Computed values

amorphous TiN with one Ti atom replaced by Zn, mean over sites; RPBE on r²SCAN geometries (remark: not checked against measurements; a learned potential made the glass; only 2 sites gave a value; sites were chosen for an easy hop of the host's atom); dopant–vacancy pair binding energy, adjacent Ti vacancy, positive if attractive -0.14 eV
amorphous TiB$_2$ with one Ti atom replaced by La, mean over sites; RPBE on r²SCAN geometries (remark: not checked against measurements; a learned potential made the glass; some hops differ from the host atom's; sites were chosen for an easy hop of the host's atom); dopant–vacancy pair binding energy, adjacent Ti vacancy, positive if attractive 0.85 eV; vacancy-mechanism activation energy referenced to Ti self-diffusion, ΔE$_m$ − E$_b$ with E$_b$ positive for attraction -1.84 eV
amorphous Ti$_{38}$B$_{25}$N$_{37}$ with one Ti atom replaced by Be, mean over sites; PBEsol on r²SCAN geometries (remark: not checked against measurements; a learned potential made the glass; some hops differ from the host atom's; only 2 sites gave a value; sites were chosen for an easy hop of the host's atom); dopant–vacancy pair binding energy, adjacent Ti vacancy, positive if attractive 0.14 eV; vacancy-mechanism activation energy referenced to Ti self-diffusion, ΔE$_m$ − E$_b$ with E$_b$ positive for attraction -0.75 eV
Al on Ti's site in amorphous TiSi, mean over sites; RPBE on r²SCAN geometries (remark: not checked against measurements; a learned potential made the glass; sites were chosen for an easy hop of the host's atom); dopant–vacancy pair binding energy, adjacent Ti vacancy, positive if attractive -0.26 eV